Simulation summary

Compound; Functional; Remark; Result
PdSe2 monolayer/Bi(0001) interface; r2SCAN+rVV10; -; "energy per unit area to separate the interface into unrelaxed slabs 0.415 J m⁻²; interlayer spacing at the contact 2.66 angstrom; WF of the contact 4.23 eV; change in vacuum level upon adsorption of the 2D material 0.328 eV"
V2AlC(0001) (P63/mmc)/ZnSiN2(010) (Pna21) contact; r2SCAN+rVV10 with HSE06 band edges; this method failed a lab check: a barrier's change between two metals on one substrate; "n-type Schottky barrier 1.84 eV; p-type Schottky barrier 3.04 eV"
MgO(100) (Fm-3m) deposited on Cu2O(110) (Pn-3m); r2SCAN+rVV10; -; d_min (film–substrate) 2.10 angstrom
SiGe (Ge fraction 0.03125)/Ge heterojunction on Si0.75Ge0.25(001); HSE06 with spin–orbit coupling; -; "electron barrier from the first layer into the second layer 0.527 eV; hole barrier from the first layer into the second layer -0.914 eV; calculated bandgap of the first layer 0.970 eV; calculated bandgap of the second layer 0.583 eV"